{"formula": "Ca (111)/KLaTe2 (0001) stack, coincidence cell 2", "xc": "r²SCAN+rVV10", "minimum interfacial distance [Å]": 3.92, "interfacial dipole [eV]": 0.790}
{"formula": "PtTeS on In2Se3-tet", "xc": "r²SCAN+rVV10 with HSE06 band edges", "remark": "unreliable, as it has next to no gap; this method failed a lab check: barrier for holes", "VBO (In2Se3-tet − PtTeS) [eV]": 0.819}
{"formula": "I-42d CuAlS2(110) on P-4m2 Si3Ge(112) [diamond structure (110)]", "xc": "r²SCAN+rVV10 with HSE06 band edges", "VBO (CuAlS2 − Si3Ge) [eV]": -1.47, "CBO (CuAlS2 − Si3Ge) [eV]": 0.839}
{"formula": "R-3m RbHoS2(0001) on P63/mmc BN(0001)", "xc": "r²SCAN+rVV10 with HSE06 band edges", "remark": "4f levels left out", "VBO (RbHoS2 − BN) [eV]": 4.79, "CBO (RbHoS2 − BN) [eV]": 2.43}
{"formula": "tetragonal lanthanum ruthenium silicide LaRuSi", "sg": "P4/nmm, #129", "xc": "r²SCAN+rVV10", "work of adhesion Wad on MgO(001) (r2SCAN+rVV10) [J m-2]": 0.54, "γ_int with MgO(001) (r2SCAN+rVV10) [J m-2]": 1.31, "Wad/W_coh with MgO(001) (r²SCAN+rVV10)": 0.46}
{"formula": "Ta2C (0001) on B6P (0001), coincidence cell 2", "xc": "r²SCAN+rVV10 with HSE06 band edges", "remark": "this method failed a lab check: a barrier's change between two metals on one substrate", "Schottky barrier to the conduction band [eV]": 1.34, "Schottky barrier to the valence band [eV]": 1.86}
{"formula": "P42/mnm TaO2(110) on I4/mmm Sr3Ti2O7(001)", "xc": "r²SCAN+rVV10 with HSE06 band edges", "remark": "this method failed a lab check: a barrier's change between two metals on one substrate", "Schottky barrier to the conduction band [eV]": 1.09, "Schottky barrier to the valence band [eV]": 2.37}
{"formula": "bilayer with BiTeBr on top of SnSe2", "xc": "r²SCAN+rVV10", "binding energy per unit area [meV/Å²]": 10.6, "separation between the two sheets [Å]": 3.48, "interfacial dipole [eV]": -0.00829}
{"formula": "film of AlInAs2 (100) [zincblende (110)] on NaHF2 (01-12)", "xc": "r²SCAN+rVV10 with HSE06 band edges", "VBO (AlInAs2 − NaHF2) [eV]": 6.37, "CBO (AlInAs2 − NaHF2) [eV]": -1.64}
{"formula": "NiGe (011)/CaMg2N2 (10-11) stack", "xc": "r²SCAN+rVV10", "minimum interfacial distance [Å]": 1.97, "interfacial dipole [eV]": 2.82}
{"formula": "c-BN (110)/cubic C (110) stack", "xc": "r²SCAN+rVV10", "interfacial work of separation [J m-2]": 7.77, "minimum interfacial distance [Å]": 1.52}
{"formula": "tetragonal YSi2 (103) on hexagonal MoTe2 (0001)", "xc": "r²SCAN+rVV10 with HSE06 band edges", "remark": "this method failed a lab check: a barrier's change between two metals on one substrate", "Schottky barrier to the conduction band [eV]": 0.291, "Schottky barrier to the valence band [eV]": 0.917}
{"formula": "Fm-3m VN(100) on P21/c MoO2(010)", "xc": "r²SCAN+rVV10", "interfacial work of separation [J m-2]": 1.14, "minimum interfacial distance [Å]": 1.85, "contact potential difference Φ(VN) − Φ(MoO2) [eV]": -2.29}
{"formula": "film of ZnGa2S4 (100) on SrWO4 (001)", "xc": "r²SCAN+rVV10 with HSE06 band edges", "VBO (ZnGa2S4 − SrWO4) [eV]": 1.72, "CBO (ZnGa2S4 − SrWO4) [eV]": -0.660}
{"formula": "Mg2Ge (111)/ZnGeN2 (010) stack", "xc": "r²SCAN+rVV10", "interfacial work of separation [J m-2]": 1.58, "minimum interfacial distance [Å]": 1.98, "interfacial dipole [eV]": -1.63}
{"formula": "orthorhombic calcium gallium arsenide Ca5Ga2As6", "sg": "Pbam, #55", "xc": "r²SCAN", "bulk modulus B [GPa]": 54}